Computed values

Crystal & Case & Functional & Remark & Energy of the transition state less that on the clean surface, both relative to the gas [eV] \\
\hline
reaction Ni(dmap)2* → Ni(dmap)* + dmap* on Ni/Si-terminated NiSi(111) precovered with 2.6 N(CH3)2 per nm² & 1.54 nm² cell, dmap: 1-dimethylamino-2-propoxide & r²SCAN+rVV10//rev-vdW-DF2 & the same calculation in rev-vdW-DF2 missed its lab check on clean surfaces' barriers; the layer rearranges into a higher form than its reference, and a lower one may exist; the clean surface was searched harder than the layer & 2.14 \\
Cl transfer to the surface (SiHCl3* → SiHCl2* + Cl*) on the Si-terminated Mo3Si(110) slab with a preadsorbed I layer of 5.9 atoms nm⁻² & periodic surface cell of 1.35 square nanometres & r²SCAN+rVV10//rev-vdW-DF2 & the same calculation in rev-vdW-DF2 missed its lab check on clean surfaces' barriers; the layer rearranges into a higher form than its reference, and a lower one may exist; only an estimate, as no saddle converged; it binds differently on the clean surface; the clean surface's value is doubtful & 2.39 \\
bond cleavage in CH3OH* yielding CH2OH* and H* on the (110) facet of Mo after preadsorption of 2.3 C5H4Et per nm² & periodic surface cell of 1.75 square nanometres & RPBE//rev-vdW-DF2 & it binds differently on the clean surface; the clean surface's cell may differ in width & 0.63 \\
reaction Ru(dmbd)(CO)3* → Ru(CO)3* + dmbd* on Ru(10-15) precovered with 5.9 O per nm² & 1.69 nm² cell, dmbd: 2,3-dimethylbutadiene & r²SCAN+rVV10//rev-vdW-DF2 & the same calculation in rev-vdW-DF2 missed its lab check on clean surfaces' barriers; the layer rearranges into a higher form than its reference, and a lower one may exist; the search may have missed a lower arrangement of the layer; a lower path, on which other bonds change too, may exist; the clean surface was searched harder than the layer; DFT didn't follow the whole path; it binds differently on the clean surface & 2.54 \\
the reaction Ti(CH3)Cl3* → Ti(CH2)Cl3* + H* on Al-terminated γ-TiAl(110) precovered with 6.6 C2H5 per nm² & 1.37 nm² cell & r²SCAN+rVV10//rev-vdW-DF2 & the same calculation in rev-vdW-DF2 missed its lab check on clean surfaces' barriers; the surface itself rearranges; the layer rearranges into a higher form than its reference, and a lower one may exist; may include a further rebuilding of the surface; the slab's lower magnetic state isn't used; it binds differently on the clean surface & 3.41 \\
reaction Ir(MeCp)(cod)* → Ir(MeCp)* + cod* on Ir(111) precovered with 7.4 O per nm² & 1.61 nm² cell, cod: 1,5-cyclooctadiene & rev-vdW-DF2 & this method missed its lab check on clean surfaces' barriers; DFT didn't follow the whole path; it binds differently on the clean surface; the clean surface's value is doubtful & 0.20 \\
surface reaction AlI3* → AlI2* + I* on NiAl (110), Al/Ni-terminated, carrying 3.7 Cp per nm² beforehand & periodic surface cell of 1.64 square nanometres & rev-vdW-DF2 & this method missed its lab check on clean surfaces' barriers; the barrier may be too high, as the path starts above the reactants' lowest state; the saddle has no imaginary mode on a rigid slab; it binds differently on the clean surface; the clean surface's cell may differ in width; the clean surface's value is doubtful & 2.27 \\
reaction AlH3(N(CH3)3)* → AlH3* + N(CH3)3* on Al/Ir-terminated IrAl(110) precovered with 6.8 Cl per nm² & periodic surface cell of 1.02 square nanometres & RPBE//rev-vdW-DF2 & - & 0.54 \\
reaction Ti(N(CH3)2)3(Cp)* → Ti(N(CH3)2)2(Cp)* + N(CH3)2* on Si-terminated C54-TiSi2(111) precovered with 2.8 (Cp) per nm² & periodic surface cell of 1.82 square nanometres & RPBE//rev-vdW-DF2 & it binds differently on the clean surface & 1.55 \\
surface step Co(CO)3(NO)(ads) → Co(CO)3(ads) + NO(ads) on Al/Co-terminated CoAl(110) with a preadsorbed CH3 coverage of 4.4 nm⁻² & periodic surface cell of 0.91 square nanometres & rev-vdW-DF2 & this method missed its lab check on clean surfaces' barriers; the barrier may be too high, as the path starts above the reactants' lowest state; the saddle has no imaginary mode on a rigid slab; the layer rearranges into a higher form than its reference, and a lower one may exist; the clean surface's value is doubtful & 1.01 \\
the reaction Rh(EtCp)(cod)* → Rh(cyclo[CCH2CH2CHCHCH2CH2CH])(EtCp)* + H* on Rh(211) precovered with 1.1 (EtCp) per nm² & 1.78 nm² cell, cod: 1,5-cyclooctadiene & rev-vdW-DF2 & this method missed its lab check on clean surfaces' barriers; DFT didn't follow the whole path; it binds differently on the clean surface & 0.50 \\
reaction Ru(EtCp)2* + H* → Ru(EtCp)* + EtCpH* on Al-terminated RuAl(100) precovered with 13.6 H per nm² & 1.61 nm² cell, EtCpH: 1-ethylcyclopentadiene & r²SCAN+rVV10//rev-vdW-DF2 & the same calculation in rev-vdW-DF2 missed its lab check on clean surfaces' barriers; only an estimate, as no saddle converged; it binds differently on the clean surface; the clean surface's cell may differ in width; the clean surface's value is doubtful & -1.77 \\